Computed values

## fluorite-type nickel disilicide(111) surface, 9.4 Å thick
DFT (PBE) results
surface energy: 0.99 J m⁻²